Calculated properties

r2SCAN+rVV10 predicts that one Ru atom on free-standing monolayer 1H-WS2 with one W vacancy (where it lands, in a periodic sheet of 80 atoms) has a highest filled level relative to the vacuum (on the atom's side) of -5.26 eV and a lowest empty level relative to the vacuum (on the atom's side) of -4.91 eV.
HSE06+rVV10 on r2SCAN+rVV10 geometries gives one Ta atom on free-standing monolayer 1H-WS2 with two S vacancies, one in each face and as close as they can be (where it lands, in a periodic sheet of 79 atoms) a highest filled level relative to the vacuum (on the atom's side) of -4.94 eV and a lowest empty level relative to the vacuum (on the atom's side) of -4.01 eV.